We ran PBEsol on ScTaC$_{2}$ (No. 166) and found that its unit cell dimension a is 3.173 Å and its unit-cell edge length c is 15.79 Å. We ran PBEsol on MgZn2-type HfAl$_{2}$ and found that its unit cell dimension a is 5.215 Å, its unit-cell edge length c is 8.651 Å, its mass density is 7.577 g cm⁻³, its mean distance to the closest neighbouring atom is 2.735 Å and its closest atom–atom distance is 2.544 Å. Measurements on it find a = 5.244 Å (MgZn2 type (C14)) and a density of 7.532 g/cm³ (X-ray). We ran LDA on Cs$_{2}$MgSbI (No. 9) and found that its unit cell dimension a is 10.68 Å, its b lattice parameter is 15.32 Å, its unit-cell edge length c is 7.185 Å, its mass density is 4.111 g cm⁻³, its mean distance to the closest neighbouring atom is 3.178 Å and its avg. distance from Sb to its 2 NNs is 2.708 Å. We ran PBEsol on MgY$_{2}$Ge$_{2}$ (No. 127) and found that its unit cell dimension a is 7.200 Å and its unit-cell edge length c is 4.193 Å.